Calculated properties

With PBEsol, we obtain for monoclinic ZrO2 of space group P21/c doped with La at a 3.12% cation-site fraction and H at a 1.56% anion-site fraction (relaxed lattice parameters and positions (zero stress), one Zr31LaO63H SQS, no configurational averaging) (remark: not checked against measurements) a mean high-frequency relative permittivity of 5.31.
With PBEsol, we obtain for Sn-doped tetragonal Hf0.5Zr0.5O2 (P42/nmc) with 6.25% of the cation sites substituted (lattice-matched to the polar phase's (111) plane under -2% biaxial strain, own minimum-energy orientation, cation disorder from a single Hf15Zr15Sn2O64 SQS) (remark: not checked against measurements; the tetragonal cell is distorted, and is tetragonal only on average) a mean high-frequency relative permittivity of 5.17.
With PBEsol, we obtain for tetragonal (P42/nmc) ZrO2 with Mg on 3.12% of the cation sites, compensating vacancies on 1.56% of the O sites and uncompensated vacancies on 3.12% of the O sites (stress-free, one quasi-random Zr31MgO61 cell) (remark: not checked against measurements) a mean high-frequency relative permittivity of 6.13.
With PBEsol, we obtain for vacancy-compensated Ba-doped Hf0.75Zr0.25O2 (monoclinic, P21/c) with 6.25% Ba on cation sites and 3.12% vacancies on O sites (relaxed lattice parameters and positions (zero stress), one Hf23Zr7Ba2O62 SQS, no configurational averaging) (remark: not checked against measurements) a mean high-frequency relative permittivity of 5.01.
With HSE06, we obtain for Y/Cl co-substituted polar orthorhombic Hf0.5Zr0.5O2, Y at 6.25% of the cation sublattice and Cl at 3.12% of the anion sublattice (relaxed lattice parameters and positions (zero stress), one Hf15Zr15Y2O62Cl2 SQS, no configurational averaging) (remark: not checked against measurements) a mean high-frequency relative permittivity of 4.54.
With PBEsol, we obtain for Sr+Nb co-substituted ZrO2 with the tetragonal P42/nmc structure (cation-site fractions: 6.25% Sr, 12.5% Nb) (relaxed lattice parameters and positions (zero stress), one Zr26Nb4Sr2O64 SQS, no configurational averaging) (remark: not checked against measurements; the tetragonal cell is distorted, and is tetragonal only on average) a mean high-frequency relative permittivity of 5.52.
Calculations on vacancy-compensated Tm-doped ZrO2 (monoclinic, P21/c) with 6.25% Tm on cation sites and 1.56% vacancies on O sites (relaxed lattice parameters and positions (zero stress), one Zr30Tm2O63 SQS, no configurational averaging) with PBEsol (remark: not checked against measurements) yield a mean high-frequency relative permittivity of 5.21.
Calculations on polar orthorhombic (Pca21) HfO2 with Na on 6.25% of the cation sites and compensating vacancies on 4.69% of the O sites (relaxed lattice parameters and positions (zero stress), one Hf30Na2O61 SQS, no configurational averaging) with r2SCAN+rVV10 (remark: not checked against measurements) yield a mean high-frequency relative permittivity of 4.54.
Calculations on Hf0.5Zr0.5O2:(Y,V) in the polar Pca2₁ phase, on 9.38% and 9.38% of cation sites respectively (relaxed lattice parameters and positions (zero stress), one Hf13Zr13Y3V3O64 SQS, no configurational averaging) with LDA (remark: not checked against measurements) yield a mean high-frequency relative permittivity of 5.62.
With LDA, we obtain for La-doped, O-deficient tetragonal HfO2 (P42/nmc) with La on 12.5% of cation sites and compensating vacancies on 3.12% of O sites (lattice-matched to the polar phase's (001) plane under +2% biaxial strain, own minimum-energy orientation, cation disorder from a single Hf28La4O62 SQS) (remark: not checked against measurements; the tetragonal cell is distorted, and is tetragonal only on average) a mean high-frequency relative permittivity of 5.06.
Calculations on Ba+Ta co-substituted ZrO2 with the tetragonal P42/nmc structure (cation-site fractions: 6.25% Ba, 12.5% Ta) (relaxed lattice parameters and positions (zero stress), one Zr26Ta4Ba2O64 SQS, no configurational averaging) with r2SCAN+rVV10 (remark: not checked against measurements; the tetragonal cell is distorted, and is tetragonal only on average) yield a mean high-frequency relative permittivity of 5.11.
Calculations on tetragonal Hf0.5Zr0.5O2 (P42/nmc) doped with carbon on 1.56% of the anion sites, charge-balanced by oxygen vacancies on 1.56% of the O sites (relaxed lattice parameters and positions (zero stress), one Hf16Zr16CO62 SQS, no configurational averaging) with HSE06 (remark: not checked against measurements; the tetragonal cell is distorted, and is tetragonal only on average; the cell is held, and may deform if free) yield a mean high-frequency relative permittivity of 4.70.
Calculations on vacancy-compensated Sr-doped Hf0.25Zr0.75O2 (monoclinic, P21/c) with 6.25% Sr on cation sites and 3.12% vacancies on O sites (relaxed lattice parameters and positions (zero stress), one Zr23Hf7Sr2O62 SQS, no configurational averaging) with HSE06 (remark: not checked against measurements) yield a mean high-frequency relative permittivity of 4.35.
With r²SCAN, we obtain for Y+W co-substituted ZrO2 with the tetragonal P42/nmc structure (cation-site fractions: 6.25% Y, 3.12% W) (relaxed lattice parameters and positions (zero stress), one Zr29Y2WO64 SQS, no configurational averaging) (remark: not checked against measurements) a mean high-frequency relative permittivity of 5.04.
Calculations on monoclinic Hf0.5Zr0.5O2 of space group P21/c doped with Y at a 12.5% cation-site fraction and F at a 6.25% anion-site fraction (relaxed lattice parameters and positions (zero stress), one Hf14Zr14Y4O60F4 SQS, no configurational averaging) with HSE06 (remark: not checked against measurements) yield a mean high-frequency relative permittivity of 4.19.
Calculations on Lu-doped, O-deficient tetragonal HfO2 (P42/nmc) with Lu on 6.25% of cation sites and compensating vacancies on 1.56% of O sites (lattice-matched to the polar phase's (111) plane under +2% biaxial strain, own minimum-energy orientation, cation disorder from a single Hf30Lu2O63 SQS) with r2SCAN+rVV10 (remark: not checked against measurements; the tetragonal cell is distorted, and is tetragonal only on average) yield a mean high-frequency relative permittivity of 4.65.